Calculated properties

r2SCAN predicts that BiGe<sub>2</sub>HfO<sub>8</sub> [I-4m2] has a unscreened plasma energy of free electrons of 2.42 eV, a least unscreened plasma energy over polarisations of 0.33 eV, a lowest plasmon of 1.31 eV, an interband onset of 1.88 eV, a width of clear window above plasmon of 0.57 eV and a sunlight absorbed by an opaque piece of 75 %.

r2SCAN predicts that Ag<sub>6</sub>Ga<sub>2</sub>Mg<sub>3</sub> [C2/m] has a unscreened plasma energy of free electrons of 5.68 eV, a least unscreened plasma energy over polarisations of 5.51 eV, a lowest plasmon of 9.36 eV, a plasmonic quality −ε1/ε2 at 633 nm of 0.77, a sunlight absorbed by an opaque piece of 25 % and a daylight through a 10 nm film of 19 %.

r²SCAN+rVV10 gives rhombohedral Bi [R-3m] a unscreened plasma energy of free electrons of 2.12 eV, a least unscreened plasma energy over polarisations of 1.95 eV, a lowest plasmon of 13.83 eV, a plasmonic quality −ε1/ε2 at 633 nm of 0.48, a sunlight absorbed by an opaque piece of 26 % and a daylight through a 10 nm film of 9 %.

r2SCAN predicts that Mg4Zn3 [I4/mmm] has a unscreened plasma energy of free electrons of 8.06 eV, a least unscreened plasma energy over polarisations of 7.73 eV, a lowest plasmon of 11.48 eV, a plasmonic quality −ε1/ε2 at 633 nm of 2.0, a sunlight absorbed by an opaque piece of 13 % and a daylight through a 10 nm film of 16 %.

r²SCAN+rVV10 gives RhSe<sub>6</sub>Ta<sub>2</sub> [C2/m] a unscreened plasma energy of free electrons of 2.48 eV, a least unscreened plasma energy over polarisations of 0.51 eV, a lowest plasmon of 20.84 eV, a sunlight absorbed by an opaque piece of 63 %, a daylight through a 10 nm film of 42 % and a width of hyperbolic range of 0.51 eV.

r2SCAN gives Al<sub>2</sub>CaPtSi [I4mm] a unscreened plasma energy of free electrons of 4.70 eV, a least unscreened plasma energy over polarisations of 4.01 eV, a lowest plasmon of 15.73 eV, a sunlight absorbed by an opaque piece of 48 %, a daylight through a 10 nm film of 18 % and a width of hyperbolic range of 0.00 eV.

r2SCAN predicts that CoFeNiPt [Pmmm] has a unscreened plasma energy of free electrons of 6.23 eV, a least unscreened plasma energy over polarisations of 6.04 eV, a plasmonic quality −ε1/ε2 at 633 nm of 0.17, a sunlight absorbed by an opaque piece of 35 %, a daylight through a 10 nm film of 14 % and a width of hyperbolic range of 0.00 eV.

r2SCAN predicts that AuTaTi [P4/nmm] has a unscreened plasma energy of free electrons of 4.44 eV, a least unscreened plasma energy over polarisations of 3.42 eV, a lowest plasmon of 14.38 eV, a sunlight absorbed by an opaque piece of 43 %, a daylight through a 10 nm film of 17 % and a width of hyperbolic range of 0.00 eV.

r2SCAN gives BiCa<sub>2</sub>Ge<sub>3</sub>Pd<sub>4</sub> [P-4m2] a unscreened plasma energy of free electrons of 4.88 eV, a least unscreened plasma energy over polarisations of 1.99 eV, a lowest plasmon of 12.56 eV, a plasmonic quality −ε1/ε2 at 633 nm of 0.92, a sunlight absorbed by an opaque piece of 33 % and a daylight through a 10 nm film of 44 %.

r2SCAN gives Ag<sub>2</sub>CaGa<sub>4</sub>Y [Amm2] a unscreened plasma energy of free electrons of 3.79 eV, a least unscreened plasma energy over polarisations of 3.50 eV, a lowest plasmon of 13.36 eV, a plasmonic quality −ε1/ε2 at 633 nm of 0.15, a sunlight absorbed by an opaque piece of 40 % and a daylight through a 10 nm film of 24 %.

r2SCAN predicts that Sc2RhCuAl4 [Amm2] has a unscreened plasma energy of free electrons of 3.72 eV, a least unscreened plasma energy over polarisations of 2.64 eV, a lowest plasmon of 15.43 eV, a plasmonic quality −ε1/ε2 at 633 nm of 0.12, a sunlight absorbed by an opaque piece of 43 % and a daylight through a 10 nm film of 26 %.

r2SCAN predicts that ordered Mg<sub>3</sub>In<sub>0.25</sub>Ga<sub>0.75</sub> [P4/mmm] has a unscreened plasma energy of free electrons of 7.45 eV, a least unscreened plasma energy over polarisations of 7.32 eV, a lowest plasmon of 11.99 eV, a plasmonic quality −ε1/ε2 at 633 nm of 1.6, a sunlight absorbed by an opaque piece of 18 % and a daylight through a 10 nm film of 18 %.

r2SCAN gives CrMnCo2 [I4/mmm] a unscreened plasma energy of free electrons of 3.07 eV, a least unscreened plasma energy over polarisations of 1.50 eV, a lowest plasmon of 12.36 eV, a sunlight absorbed by an opaque piece of 40 %, a daylight through a 10 nm film of 13 % and a width of hyperbolic range of 0.00 eV.

r2SCAN gives La<sub>4</sub>NiPt<sub>2</sub> [C2/m] a unscreened plasma energy of free electrons of 2.92 eV, a least unscreened plasma energy over polarisations of 2.52 eV, a lowest plasmon of 11.13 eV, a plasmonic quality −ε1/ε2 at 633 nm of 0.06, a sunlight absorbed by an opaque piece of 44 % and a daylight through a 10 nm film of 29 %.

r²SCAN+rVV10 gives In<sub>4</sub>LaS<sub>8</sub>Sn [R3m] a unscreened plasma energy of free electrons of 1.98 eV, a least unscreened plasma energy over polarisations of 1.54 eV, a lowest plasmon of 15.11 eV, an interband onset of 0.77 eV, a sunlight absorbed by an opaque piece of 77 % and a daylight through a 10 nm film of 67 %.

r2SCAN predicts that AgMg<sub>4</sub>Pd [P4/mmm] has a unscreened plasma energy of free electrons of 6.87 eV, a least unscreened plasma energy over polarisations of 5.67 eV, a lowest plasmon of 10.25 eV, a plasmonic quality −ε1/ε2 at 633 nm of 0.48, a sunlight absorbed by an opaque piece of 24 % and a daylight through a 10 nm film of 23 %.

r2SCAN predicts that Co<sub>5</sub>Rh [Cmmm] has a unscreened plasma energy of free electrons of 6.72 eV, a least unscreened plasma energy over polarisations of 6.64 eV, a plasmonic quality −ε1/ε2 at 633 nm of 0.30, a sunlight absorbed by an opaque piece of 30 %, a daylight through a 10 nm film of 18 % and a width of hyperbolic range of 0.00 eV.

r2SCAN gives La<sub>4</sub>Ni [I4/m] a unscreened plasma energy of free electrons of 2.73 eV, a least unscreened plasma energy over polarisations of 2.68 eV, a lowest plasmon of 9.85 eV, a plasmonic quality −ε1/ε2 at 633 nm of 0.31, a sunlight absorbed by an opaque piece of 36 % and a daylight through a 10 nm film of 20 %.

r2SCAN gives Zn6Ga2Al [C2/m] a unscreened plasma energy of free electrons of 7.12 eV, a least unscreened plasma energy over polarisations of 6.78 eV, a lowest plasmon of 13.03 eV, a plasmonic quality −ε1/ε2 at 633 nm of 0.74, a sunlight absorbed by an opaque piece of 20 % and a daylight through a 10 nm film of 9 %.

r2SCAN predicts that CuPtTa [Imm2] has a unscreened plasma energy of free electrons of 5.34 eV, a least unscreened plasma energy over polarisations of 3.28 eV, a lowest plasmon of 13.98 eV, a sunlight absorbed by an opaque piece of 44 %, a daylight through a 10 nm film of 25 % and a width of hyperbolic range of 0.11 eV.

As measured, Mo (Im-3m) has a plasma energy of 7.5 eV. r2SCAN gives Mo [Im-3m] a unscreened plasma energy of free electrons of 8.67 eV, a lowest plasmon of 11.18 eV, a sunlight absorbed by an opaque piece of 34 %, a daylight through a 10 nm film of 13 % and a mean interband ε2 from 800 to 2500 nm of 18.

r²SCAN+rVV10 gives AsLa<sub>3</sub>NS [P2<sub>1</sub>/m] a unscreened plasma energy of free electrons of 2.18 eV, a least unscreened plasma energy over polarisations of 1.79 eV, a lowest plasmon of 12.24 eV, a sunlight absorbed by an opaque piece of 73 %, a daylight through a 10 nm film of 59 % and a width of hyperbolic range of 0.00 eV.

r2SCAN gives AlRuSc<sub>2</sub> [P4/mmm] a unscreened plasma energy of free electrons of 4.37 eV, a least unscreened plasma energy over polarisations of 4.13 eV, a lowest plasmon of 13.99 eV, a sunlight absorbed by an opaque piece of 47 %, a daylight through a 10 nm film of 24 % and a width of hyperbolic range of 0.06 eV.

r2SCAN gives Cu<sub>2</sub>Ni<sub>2</sub>Zn<sub>7</sub> [Imm2] a unscreened plasma energy of free electrons of 6.31 eV, a least unscreened plasma energy over polarisations of 5.34 eV, a lowest plasmon of 13.27 eV, a plasmonic quality −ε1/ε2 at 633 nm of 0.68, a sunlight absorbed by an opaque piece of 30 % and a daylight through a 10 nm film of 26 %.